Calculated properties

- isolated neutral Ni–Au atom pair, lowest electronic state found, relative to the separate atoms: scalar-relativistic LDA (remark: not checked against measurements) energy relative to the separated atoms at R = 0.35 Å 7782.5 eV, energy relative to the separated atoms at R = 0.4 Å 5282.6 eV, energy relative to the separated atoms at R = 0.45 Å 3714.4 eV, energy relative to the separated atoms at R = 0.5 Å 2674.4 eV, energy relative to the separated atoms at R = 0.6 Å 1415.0 eV, energy relative to the separated atoms at R = 0.7 Å 771.1 eV
- amorphous In-Ga oxide (In:Ga = 1:1), O atom (bonded to 1 In and 2 Ga at 1.83 to 2.10 Å), defect-free, quenched sample 4: HSE06 on r2SCAN geometries (remark: such values missed their lab check; a learned potential made the glass) ¹⁷O quadrupolar coupling constant C_Q 6.51 MHz
- a-Si3N4 with an areal density of 4.3 per nm² for NH2 and 4.3 per nm² for NH, reaction C5H9O2* + H2 → tBuCOOH + H* at a full inhibitor layer of pivalic acid (bound by tBuCOOH + NH2* → C5H9O2* + NH3; 3.4 per nm²), 1.16 nm² cell, gas at 10 Pa: transition-state theory on ωB97M-V//r2SCAN+rVV10 (remark: r2SCAN+rVV10 missed its lab check on layers' densities and losses; a higher saddle may lie on the way; its edge-sharing tetrahedra may be unusually reactive; one patch of a glass that a learned potential made; the slab has a lower form) lg(k_rev/s⁻¹), T = 250 °C -4.7, decadic logarithm of the reaction probability per incident molecule at 250 °C -23.2
- amorphous SiO2 with 4.1 OH/nm², reaction O-H* + MoO2Cl2 → O-MoO2Cl* + HCl at a full inhibitor layer of HCOOH (bound by HCOOH + OH* → CHO2* + H2O; 4.1 per nm²), less one molecule per cell,, 1.45 nm² cell, gas at 10 Pa: transition-state theory on r2SCAN+rVV10 (remark: not checked against measurements; one patch of a glass that a learned potential made; the slab has a lower form; with estimated vibrations) common logarithm of k_des in s⁻¹ for the volatile product at 400 °C 12.6, decadic logarithm of the reaction probability per incident molecule at 400 °C -6.2
- isolated Ir adatom on free-standing 1H-phase monolayer MoS2 with one S vacancy in the top surface, strained biaxially by +6% (tensile), where it lands from above: r2SCAN+rVV10 Bader charge on the Ir atom -0.42 e, Hirshfeld magnetic moment of Ir 0.38 μB, total spin moment M_tot 1 μB, shortest iridium–molybdenum distance 2.48 Å
- isolated neutral Mo–Rh atom pair, lowest electronic state found, relative to the separate atoms: scalar-relativistic r2SCAN (remark: not checked against measurements) energy relative to the separated atoms at R = 0.7 Å 916.8 eV, energy relative to the separated atoms at R = 0.8 Å 535.2 eV, energy relative to the separated atoms at R = 0.9 Å 312.2 eV, energy relative to the separated atoms at R = 1 Å 185.3 eV, energy relative to the separated atoms at R = 1.1 Å 110.9 eV, energy relative to the separated atoms at R = 1.2 Å 66.01 eV
- elementary step SiBr3CH3* + * → SiBr2CH3* + Br* on NbSi2(10-12) with Si termination: RPBE//rev-vdW-DF2 (remark: the surface itself rearranges) transition-state level on the energy profile, with the gas-phase reactant as zero 0.93 eV
- adsorbate-free monoclinic WO3(001) surface, ordered monolayer of the sulfonic acid C12H26O3S (R-SO3H → RSO3* + H*, R = dodecyl, H* on a surface anion): r2SCAN+rVV10 on rev-vdW-DF2 geometries (remark: this kind of calculation missed its lab check; at one density or more, protons moved, so the layer isn't quite the equation's product) coverage Γ with the lowest energy per adsorbed molecule (1.84 or 3.69) 3.69 molecules/nm²
- Ni5Al3 [Cmmm], (010) top surface, current in that plane and perpendicular to [001], single crystal with fully diffuse surfaces, with the a axis shorter than b: r2SCAN + a Boltzmann size-effect model (remark: not checked against measurements; its bulk resistivity comes from a calculation that missed its lab check) thin-film resistivity at 295 K and 5 nm thickness 18.6 micro-ohm cm, thin-film resistivity at 295 K and 10 nm thickness 15.0 micro-ohm cm, thin-film resistivity at 295 K and 20 nm thickness 12.9 micro-ohm cm
- GaP [F-43m], Mg_Ga at the (111) CTB, a rotation twin, charge -1, relative to its site in the bulk on the polar fault's lower-energy side: r2SCAN (VASP) (remark: not checked against measurements; uncertain by about 0.005 eV from the potential step across the fault) site energy at 1.2 Å from the fault center toward the anion face (hexagonal stacking) -0.023 eV, E_site at d = 2.0 Å from the fault center (cation-face side, cubic layer) -0.019 eV, relative defect energy ΔE at a cubic (k) site 4.3 Å from the fault mid-plane towards the anion-polar face 0.003 eV, E_site at d = 5.1 Å from the fault center (cation-face side, cubic layer) 0.003 eV, relative defect energy ΔE at a cubic (k) site 7.5 Å from the fault mid-plane towards the anion-polar face 0.003 eV
- gaseous W(O)H2, name: dihydridooxotungsten: ωB97X-D3(BJ) R_W–O 1.672 Å, centre-to-ligand W–H distance 1.754 Å, H–W–H angle 127 °, H-W-O bond angle 117 °
- Ti2AlC [P63/mmc], B bound to the C vacancy, B next to 6 Ti, including the vacancy's formation, B taken from B2H6 with release of H2, removed C referred to the pure element: PBEsol on rescaled r2SCAN geometries (remark: not checked against measurements) heat of solution without zero-point correction 1.60 eV, solution energy with zero-point vibrational energy (ZPVE) evaluated at the r2SCAN level 1.28 eV
- diamond cubic Si, Al_Si–Vac_Si center, net spin 0 μB at charge +1 and 1 μB at charge 0: HISS (remark: such values missed their lab check) Franck–Condon relaxation energy in charge state +1 after a vertical transition from charge state 0 0.08 eV, S_HR in charge state +1, from the geometry of charge state 0 3.8, accepting-mode phonon energy ħΩ for charge state +1, along the +1/0 configuration coordinate 21 meV, Franck–Condon relaxation energy in charge state 0 after a vertical transition from charge state +1 0.08 eV, S_HR in charge state 0, from the geometry of charge state +1 3.9, accepting-mode phonon energy ħΩ for charge state 0, along the +1/0 configuration coordinate 22 meV
- gaseous BF3, name: boron trifluoride: binary-encounter-Bethe (BEB) theory on Hartree-Fock orbitals with an ωB97M-V threshold (remark: not checked against measurements; its ionization threshold is unsure) total electron ionization (EI) cross-section maximum 4.17 Å², electron ionization (EI) cross-section peak energy 126 eV
- substitutional F at the O site in a-InGaZnO with In:Ga:Zn = 3:1:2, at an O site originally bonded to In at 2.10 Å, In at 2.18 Å, In at 2.21 Å, In at 2.27 Å, Fermi level at the conduction band minimum, against ½F2 and ½O2: HISS (remark: a learned potential made the glass; not checked against measurements; one site in one model; includes a lasting rearrangement of the glass) formation energy in charge state -1 1.63 eV
- one Mo adatom on free-standing monolayer 1H-MoS2 carrying a columnar O double substitution of S: HSE06+rVV10 on r2SCAN+rVV10 geometries (remark: the same calculation in r2SCAN+rVV10 missed its lab check) E_bind at the most favourable binding site, free-atom reference, positive when bound 3.01 eV, transition-state energy relative to the isolated atom, for passage through the sheet 0.48 eV, energy at the most stable site relative to an adatom on the pristine sheet -1.80 eV, energy of the penetration transition state referenced to the adatom on the pristine sheet 1.69 eV